According to harmonic transition-state theory on r2SCAN+rVV10//rev-vdW-DF2, the surface reaction of acac ligands with adsorbed CH3OH to adsorbed Hacac and CH3O on Pt(111) (Hacac: acetylacetone (enol), acac: acetylacetonate) (remark: the same calculation in rev-vdW-DF2 missed its lab check on barriers) has a base-10 logarithm of the per-site forward rate constant in s⁻¹ at 200 °C and unit coverages of 10.7, a base-10 logarithm of the per-site forward rate constant in s⁻¹ at 300 °C and unit coverages of 10.9, a base-10 logarithm of the per-site forward rate constant in s⁻¹ at 400 °C and unit coverages of 11.0 and a log10 of the backward rate constant in site⁻¹ s⁻¹ at 300 °C and unit coverages of 12.8.

At the CCSD(T)//ωB97X-D3(BJ) level, gaseous InF(NH2)2 (name: diamidofluoroindium) (remark: not checked against measurements) shows a vertical ionization energy of 10.01 eV, an adiabatic ionisation potential (AIP) of 9.10 eV, an adiabatic electron affinity of 0.99 eV and an E(neutral) − E(anion) at the anion's equilibrium geometry of 2.02 eV.

According to transition-state theory on r2SCAN+rVV10, the reaction O-H* + BCl3 → O-BCl2* + HCl (first ligand exchange) on Si(100)-(2×1):OH,H (1 OH + 1 H per dimer, all OH on one side of the row) (cell area 1.18 nm²) (remark: this method missed its lab check on barriers) has a log10 of the reaction rate per free site (s⁻¹) from the gas phase at 1 Torr and 200 °C of 1.5, a log10 of the reaction rate per free site (s⁻¹) from the gas phase at 1 Torr and 300 °C of 1.4, a log10 of the reaction rate per free site (s⁻¹) from the gas phase at 1 Torr and 400 °C of 1.4, a decadic logarithm of the unimolecular rate constant (s⁻¹) for reaction of the adsorbed complex at 100 °C of 0.8, a decadic logarithm of the unimolecular rate constant (s⁻¹) for reaction of the adsorbed complex at 200 °C of 3.5 and a decadic logarithm of the unimolecular rate constant (s⁻¹) for reaction of the adsorbed complex at 300 °C of 5.2.

At the optB88-vdW//rev-vdW-DF2 level, an adlayer of CHC on Ir(211) (1.09 nm² cell) shows an average formation energy per adsorbed species at 0.9 per square nanometre, relative to CH4 and H2 in the gas phase of 1.64 eV, an average formation energy per adsorbed species at 2.7 per square nanometre, relative to CH4 and H2 in the gas phase of 1.66 eV, an average formation energy per adsorbed species at 3.7 per square nanometre, relative to CH4 and H2 in the gas phase of 1.88 eV, an average formation energy per adsorbed species at 5.5 per square nanometre, relative to CH4 and H2 in the gas phase of 2.17 eV, an average formation energy per adsorbed species at 6.4 per square nanometre, relative to CH4 and H2 in the gas phase of 2.37 eV and an average formation energy per adsorbed species at 7.3 per square nanometre, relative to CH4 and H2 in the gas phase of 2.54 eV.

According to DFT-HSE06, polar orthorhombic (Pca2_1) Hf0.5Zr0.5O2, Y on 3.12% of cation sites, Ga on 3.12% of cation sites, compensating O vacancies on 1.56% of O sites (mechanically free, single Hf15Zr15YGaO63 SQS, monodomain, long axis as 1, polarization as 3, sign of P taken from the fluorite reference) (remark: not checked against measurements) has an elastic tensor component C44 of 82 GPa, an elastic tensor component C55 of 72 GPa and an elastic tensor component C66 of 113 GPa.

At the DD-PBE0 level, N occupying the oxygen site in underdense a-InGaZnO4 (ρ = 5.53 g cm⁻³) (in place of an O atom that was bonded to four In atoms at 2.13, 2.16, 2.22 and 2.34 Å) (remark: a learned potential made the glass; not checked against measurements, and a related check on crystals missed; a single hole may be bound too weakly; one site in one model) shows a donor ionization energy (1+/0) of 1.43 eV, a (0/1−) acceptor level below the conduction band of 1.42 eV, a (1+/0) donor level above the valence band of 2.06 eV and an acceptor ionization energy (0/1−) of 2.07 eV.

At the HSE06 (relaxed in HSE06) level, a self-trapped-hole peroxide center with net charge +2 in amorphous In-Ga mixed oxide ([In]:[Ga] = 1:1) (residing within a few Å of an O atom with states at the top of the valence band, original first shell: 1 Ga at 1.87 Å, 2 In at 2.04 and 2.23 Å) (remark: a learned potential made the glass; not checked against measurements, and a related check on crystals missed; one site in one model; a lower form of another sort isn't counted) shows an effective two-electron correlation energy (U_eff) of -0.80 eV.

At the optB88-vdW//rev-vdW-DF2 level, the (10-11) surface of NbSi2 [P6422] (outer planes as cut: Si/NbSi/Nb/NbSi at depths of 0.0/0.5/1.1/1.7 Å) (remark: not checked against measurements) shows a work function Φ of 4.67 eV. When NbSi2 (P6222) is measured, the work function is 4.18 eV (298 K).

According to ωB97M-V/SMD//B3LYP-D4, the first transition state in the aqueous cleavage of the Si-O bond of Si(OH)2F-OSi(OH)3 (a cluster model of SiO2) by HF (3 further explicit waters, etchant at 1 mol/L, associative path; at this point: Si-F forms) has a Wiberg bond order (WBO) of the silicon–oxygen bond to the leaving group of 0.70, an IAO atomic charge at the Si centre of 1.98 e, an IAO charge on the leaving O of -1.02 e and a Si-F Wiberg bond order (forming bond) of 0.19.

At the rev-vdW-DF2 level, CHOH adsorbed on Ru(10-11) (remark: some starts fell apart, so it may be short-lived) shows a minimum adsorbate–surface C–Ru distance of 2.06 angstrom, a minimum adsorbate–surface O–Ru distance of 2.20 angstrom, an internal C-H bond length of the adsorbate of 1.10 angstrom, an internal C-O bond length of the adsorbate of 1.48 angstrom and an internal O-H bond length of the adsorbate of 0.98 angstrom.

According to r2SCAN+rVV10, the reaction Ga(CH3COO)* + 2 F* → Ga vacancy + GaF2(CH3COO)(g) at a top Ga atom (originally bonded to 3 F and 2 O) on F-terminated β-Ga2O3(010) (11.6 F/nm²) (1.37 nm² supercell) (remark: not checked against measurements; the surface is metastable, as it has a lower form) has a desorption energy of the volatile etch product of 5.56 eV.

According to transition-state theory on rev-vdW-DF2//r2SCAN+rVV10, butylsilane adsorbed on amorphous Si3N4 with 4.3 NH2 and 4.3 NH per nm² (1.16 nm² cell, gas at 10 Pa) (remark: not checked against measurements; one patch of a glass that a learned potential made; the slab has a lower form) has a common logarithm of the fraction of sites occupied by the intact molecule at equilibrium at 250 °C, disregarding reactions of -8.3.

According to detailed balance with unit sticking on rev-vdW-DF2, HI_ads on molybdenum (111) (remark: this method missed its lab check on binding energies) has a desorption rate constant at 200 °C, log10(k/s⁻¹) of 6.8, a desorption rate constant at 300 °C, log10(k/s⁻¹) of 8.2 and a desorption rate constant at 400 °C, log10(k/s⁻¹) of 9.1.

At the ωB97M-V//ωB97X-D3(BJ) level, gaseous CFClI2 (name: chlorofluorodiiodomethane) shows a vertical ionization energy of 9.54 eV.

At the harmonic free energies on RPBE//rev-vdW-DF2 level, an adlayer of atomic N on Mo/Si-terminated tetragonal MoSi2(110) (1.25 nm² cell) (remark: not checked against measurements; rough, and ignores reactions) shows an equilibrium surface coverage at 300 °C under 10 Pa of N2 of 0.8 per nm² and an equilibrium surface coverage at 400 °C under 10 Pa of N2 of 0.8 per nm².

According to RPBE-D3//r2SCAN+rVV10, WOCl4 adsorbed on the fluorinated α-Al2O3(0001) surface with a bridging F density of 15.3 nm⁻² (molecular adsorbate, areal density 0.73 nm⁻²) (remark: not checked against measurements) has an E_ads (negative for stable adsorption) of -0.51 eV.

According to RPBE on rescaled r2SCAN geometries, the V_Si–O complex in Ni3Si [Pm-3m] (remark: not checked against measurements) has a log10 of the vacancy-to-host-atom ratio at which half of the oxygen is trapped at 100 °C of -18.6, a log10 of the vacancy-to-host-atom ratio at which half of the oxygen is trapped at 400 °C of -10.8 and a log10 of the vacancy-to-host-atom ratio at which half of the oxygen is trapped at 800 °C of -7.2.

At the PBEsol on HSE06 geometries level, boron on the aluminum site (B_Al) in w-AlN (charge +1, spin 1/2, about Cs symmetry, nucleus: Al with 4 N at 1.88 to 1.90 Å, 4.62 Å from the atom with the most spin, mean of 2 alike) (remark: the isotropic part lacks core polarization) shows a ²⁷Al isotropic hyperfine coupling constant of 3.50 MHz and a ²⁷Al dipolar hyperfine coupling b (A∥ = a_iso + 2b) of 1.39 MHz.

At the r2SCAN+rVV10 level, a substrate-free HfO2 film with a thickness of 8 cation layers, cut parallel to the (101) plane of the polar Pca21 crystal (polar axis [001], adsorbed species: OH⁻ (positive face) and H⁺ (negative face), 2 each per 36 Å²) (remark: not checked against measurements) shows an effective CN in cation plane 7, counted from the surface toward which the polarization points of 6.3 and an effective CN in cation plane 8, counted from the surface toward which the polarization points of 5.2.

According to transition-state theory on RPBE//r2SCAN+rVV10, the reaction HfCl4 → HfCl3* + Cl* (dissociative adsorption) on clean Rh(111) (0.99 nm² supercell) (remark: r2SCAN+rVV10 missed its lab check on barriers; its electronic state is in doubt; r2SCAN+rVV10's magnetism here may be an artefact) has a log k (base 10, s⁻¹) referenced to the adsorbed state, T = 100 °C of 9.2, a log k (base 10, s⁻¹) referenced to the adsorbed state, T = 200 °C of 9.9, a log k (base 10, s⁻¹) referenced to the adsorbed state, T = 300 °C of 10.4 and a log k (base 10, s⁻¹) referenced to the adsorbed state, T = 400 °C of 10.7.

At the r2SCAN+rVV10 level, an isolated Y adatom on single-layer MoS2 (remark: this method missed its lab check on barriers; the search for paths was incomplete; a saddle lies slightly off the traced path) shows a hopping diffusion barrier E_hop along the lowest-barrier direction of 0.348 eV.

At the RPBE//rev-vdW-DF2 level, Al(acac)Cl* + Cl* formation from Al(acac)Cl2* at the Al/Co-terminated (110) facet of CoAl (acac: acetylacetonate) (remark: this method puts whole depositions too far uphill; the program warned about an electronic state) shows a reaction energy with each species adsorbed separately of -0.20 eV.

At the rev-vdW-DF2//r2SCAN+rVV10 level, the reaction 1/2 H2(g) → H(surface) on initially bare Pd(111), after adsorbing 11.4 H per nm² (0.79 nm² cell) (remark: r2SCAN+rVV10 missed its lab check; r2SCAN+rVV10's magnetism here may be an artefact) shows an integral reaction energy at this coverage, averaged from zero coverage of -0.50 eV and a ΔEr averaged over the coverage interval starting at 7.6 nm⁻² and ending at this coverage of -0.46 eV.

According to harmonic transition-state theory on r2SCAN+rVV10//rev-vdW-DF2, surface decomposition of (CH3)3CN* to CH3C(CH2)(CH3)N* + H* on the Al termination of Al3Ta(110) (remark: the same calculation in rev-vdW-DF2 missed its lab check on barriers) has a log10(k1/s⁻¹), forward step, T = 200 °C of -6.9, a log10(k1/s⁻¹), forward step, T = 300 °C of -3.5, a log10(k1/s⁻¹), forward step, T = 400 °C of -1.1 and a log10 of the backward rate constant in site⁻¹ s⁻¹ at 300 °C and unit coverages of 4.7.